First-principles data

With DFT (r2SCAN), we obtain for a Zn atom (bonded to 4 O; 3.71 Å from the defect) at two interstitial H from a split H2 (charge 0; as one H on metal and a hydroxyl; the metals nearest to either H are Zn at 1.7 Å, Zn at 1.8 Å, In at 2.7 Å, Zn at 2.7 Å and Zn at 2.7 Å) in amorphous In-Ga-Zn oxide (In:Ga:Zn = 5:1:6) (remark: not checked against measurements; a learned potential made the glass; with the core hole its sign may differ) an initial-state Zn 1s binding-energy shift (relative to its element's mean in the defect-free film) of 0.54 eV and an initial-state Zn 1s binding-energy shift (relative to the same atom without the defect) of -0.07 eV. Calculations on the reaction Rh(cod)(Cp)* → Rh(Cp)* + cod* on Rh(211) precovered with 7.9 O per nm² (1.78 nm² cell, cod: 1,5-cyclooctadiene) with harmonic transition-state theory on rev-vdW-DF2 (remark: this method missed its lab check on clean surfaces' barriers; DFT didn't follow the whole path; may be too fast, as any rise to the separated fragments isn't counted) yield a log10 of the reaction probability per collision from the gas (300 °C, if the layer doesn't block it) of -4.5. With harmonic transition-state theory on rev-vdW-DF2, we obtain for the reaction SiI3CH2CHCH2* → SiI2CH2CHCH2* + I* on Ni/Si-terminated NiSi(010) (axes b < a < c) (remark: this method missed its lab check on barriers) a log10 of the forward rate constant in s⁻¹ (200 °C) of 10.9, a log10 of the forward rate constant in s⁻¹ (300 °C) of 11.3, a log10 of the forward rate constant in s⁻¹ (400 °C) of 11.5, a log10 of the backward rate constant in s⁻¹ (300 °C, per site at unit coverages) of -3.0 and a log10 of the reaction probability per collision from the gas (300 °C) of 0.0. With PBE0-D3(BJ)//ωB97X-D3(BJ), we obtain for the product complex of the gas-phase ligand exchange Ru(CH2CHCH2)2(cod) + SiH2Cl2 → Ru(CH2CHCH2)(cod)Cl + SiH2ClCH2CHCH2 (singlet; cod: 1,5-cyclooctadiene) (remark: not checked against measurements) an enthalpy at 298 K relative to the separated reactants of 8.1 kJ/mol. Calculations on the elementary step SiH4* → SiH3* + H* on Cl-covered Mo(321) with 7.2 preadsorbed Cl atoms per nm² (1.11 nm² cell) with rev-vdW-DF2 (remark: this method missed its lab check on clean surfaces' barriers; an adsorbed state may be short-lived; it may split as it lands) yield an activation barrier from the adsorbed reactant of 0.01 eV. Calculations on an ordered monolayer of the phosphonic acid C6H6F9O3P (R-PO(OH)2 → RPO3H* + H*, R = 1H,1H,2H,2H-perfluorohexyl, H* on a surface anion) on bare (-111)-oriented monoclinic ZrO2 surface (2.25 molecules per nm², 1 per cell) with optB88-vdW on rev-vdW-DF2 geometries (remark: this kind of calculation missed its lab check; such changes were mostly too negative; protons moved, so the layer isn't quite the equation's product) yield a change in work function on coating (the step in the vacuum level, with no band bending) of 0.19 eV. Calculations on the first intermediate in the aqueous cleavage of the Al-N bond of AlCl2(H2O)-NH2 (a cluster model of AlN) by H3PO4 (3 further explicit waters, etchant at 1 mol/L, a path on which the metal first binds the new group; at this point: with the bond whole and a new group other than water on the metal) with ωB97M-V/SMD//B3LYP-D4 yield a Al-N Wiberg bond order (bond to the leaving group) of 0.39, an intrinsic atomic orbital charge on the central Al of 1.20 e and an intrinsic atomic orbital charge on the leaving N of -0.80 e. Calculations on the transition state of the gas-phase ligand exchange SiBr4 + SiH2Cl2 → SiHBr3 + SiHBrCl2 (singlet path) with ωB97X-D3(BJ) yield a magnitude of the imaginary frequency of 113 cm-1, a Si-Si distance (additional bond between the two reactants) of 3.00 Å, a Si-Si Mayer bond order (additional bond between the two reactants) of 0.14 and a total Hirshfeld charge on the first reactant's atoms of 0.09 e.